DFT results

r²SCAN+rVV10 run on t-ZrO₂:Mg (P42/nmc) with 6.25% Mg on the cation sublattice and 3.12% charge-compensating V_O on the O sublattice, clamped to the polar phase's (111) plane at -2% biaxial strain, in its own lowest orientation, one quasi-random Zr30Mg2O62 cell (remark: this method missed its lab check) finished: energy relative to the antipolar Pbca film = -3.7 meV per formula unit
HSE06 on r²SCAN+rVV10 geometries run on t-ZrO₂:Al (P42/nmc) with 12.5% Al on the cation sublattice and 3.12% charge-compensating V_O on the O sublattice, clamped to the polar phase's (111) plane at -2% biaxial strain, in its own lowest orientation, one quasi-random Zr28Al4O62 cell (remark: the same calculation in r2SCAN+rVV10 missed its lab check; the tetragonal cell is distorted, and is tetragonal only on average) finished: energy relative to the antipolar Pbca film = -92.1 meV per formula unit